- orthorhombic W<sub>3</sub>VCN (Imm2), biaxial ε<sub>∥</sub> = +1.5%, (010) plane: HSE06 calculated band gap 0.00 eV
- GeSi3 (P3m1), +2.4% biaxial strain in the (0001) plane: mBEEF (remark: doubtful: the cells may differ in a second way, such as a distortion that only some of them made, so their differences needn't come from the stated change) calculated band gap 0.84 eV
- cubic Ta (Im-3m), uniaxial [001] strain of +2%, laterally clamped: HSE06 calculated band gap 0.00 eV; vs experiment: unstrained Ta (Im-3m): band gap = 0 eV (a metal, no gap)
- A15 V<sub>3</sub>Ga, applied [110]–[001] shear of +5.4%: HSE06 calculated band gap 0.00 eV; vs experiment: unstrained V3Ga (β, Cr3Si type, Pm-3n): band gap = 0 eV (a metal, no gap)
- tetragonal Ga<sub>2</sub>S<sub>2</sub>Te (I4<sub>1</sub>md): HSE06 calculated band gap 3.04 eV
- orthorhombic MgY<sub>3</sub>N (Pmmm): LDA calculated band gap 0.00 eV
- cubic Li<sub>6</sub>SbO<sub>5</sub>I (F-43m), constrained to the Li<sub>6</sub>PO<sub>5</sub>I lattice: DD-r²SCANH calculated band gap 5.41 eV
- rhombohedral Pb<sub>3</sub>Nb<sub>2</sub>O<sub>8</sub> (R-3m): GW (G₀W₀@HSE06) calculated band gap 4.34 eV; vs experiment: Pb3Nb2O8 (phase not stated): band gap = 2.72 eV
- tetragonal YFe<sub>2</sub>Si<sub>2</sub> (I4/mmm): HSE06 calculated band gap 0.00 eV
- D022 TaAl<sub>3</sub> (I4/mmm), biaxial ε<sub>∥</sub> = -1%, (100) plane: HSE06 calculated band gap 0.00 eV; vs experiment: unstrained TaAl3 (I4/mmm): band gap = 0 eV (metallic, no gap)
- trigonal HfSn<sub>2</sub>O<sub>6</sub> (P-31m), uniaxial [0001] strain of +2.4%, laterally clamped: HSE06 calculated band gap 4.76 eV
- orthorhombic Ta<sub>5</sub>Zr (Cmmm), constrained to the Ta<sub>5</sub>Nb lattice: HSE06 calculated band gap 0.00 eV
- monoclinic KTlTeSe<sub>4</sub> (Cm), +2.4% biaxial strain parallel to (001), zero out-of-plane strain: MN12-SX calculated band gap 1.54 eV
- NaBO2 (Cmc21), +3% uniaxial strain along [010]: DD-RSH-CAM calculated band gap 9.47 eV
- rhombohedral MoPd<sub>4</sub> (R-3m), biaxial ε<sub>∥</sub> = +1.5%, (0001) plane: LDA calculated band gap 0.00 eV
- orthorhombic Co<sub>4</sub>Ni (Immm), +2.4% biaxial strain parallel to (100), zero out-of-plane strain: HSE06 calculated band gap 0.00 eV
- gamma-InSe (R3m): revM06 calculated band gap 2.47 eV; vs experiment: band gap = 1.25 eV (γ, single crystal, 298 K, PL peak energy, exfoliated multilayer flake about 20 nm thick, photoluminescence)
- tetragonal VIr<sub>2</sub>Rh (P4/mmm): HSE06 calculated band gap 0.00 eV
- monoclinic PbZn<sub>3</sub>TeS<sub>3</sub> (Pm): r²SCAN50 calculated band gap 4.28 eV
- Sc2SSe2 (Immm): M06-SX calculated band gap 1.50 eV
- hexagonal Ti<sub>3</sub>Zn (P6<sub>3</sub>/mmc): HSE06 calculated band gap 0.00 eV
- monoclinic Be<sub>2</sub>SnGeP<sub>2</sub>As<sub>2</sub> (C2): AM05 calculated band gap 0.67 eV
- Cd3ZnTe3S (Pmm2), -1% uniaxial strain along [001]: r2SCAN calculated band gap 0.89 eV
- cubic Fr<sub>2</sub>PdH<sub>6</sub> (Fm-3m): TASK calculated band gap 4.97 eV
- tetragonal Be<sub>2</sub>GeSiP<sub>4</sub> (I-4): M06 calculated band gap 2.31 eV
- rhombohedral CdInPS (R3m), +1.2% axial strain in the [0001] direction: TASK calculated band gap 1.92 eV
- CaSc2ZrO6 (R-3): MS1 calculated band gap 4.89 eV
- In2Ga2AlSb5 (I-4m2): PBEsol (remark: doubtful: the gap is so narrow that the bands may be crossed or inverted) calculated band gap 0.03 eV
- hexagonal WTaS<sub>2</sub>Se<sub>2</sub> (P-6m2): HSE06+D3(BJ) calculated band gap 0.00 eV
- monoclinic BeHgS<sub>2</sub> (Cm), biaxial ε<sub>∥</sub> = +0.75%, (001) plane: HSE06 calculated band gap 2.09 eV
- tetragonal MoRuSi (I4mm): r²SCAN+D3(BJ)-ATM calculated band gap 0.00 eV
- MgCd2S2Te (P3m1), at 3 GPa: HSE06 calculated band gap 1.03 eV